Compound, Space group, Case, Functional, Remark, Isotropic ¹¹⁵In hyperfine coupling a [MHz], Axial ¹¹⁵In hyperfine coupling b (A∥ = a + 2b) [MHz]
bixbyite In2O3, Ia-3, "Tc on In's site, charge +2, spin 1, on the In site with 6 O at a mean 2.19 Å, about C2 symmetry, nucleus: In with 6 O at 2.12 to 2.31 Å, 3.38 Å from the atom with the most spin, mean of 2 alike", HSE06, the isotropic part lacks core polarization, 64.6, 2.79